Computed values

| crystal | symmetry | method | ΔH_f [eV/atom] |
|---|---|---|---|
| Li2CdSiS4 | Pmn21 | DFT-r2SCAN | -1.1 |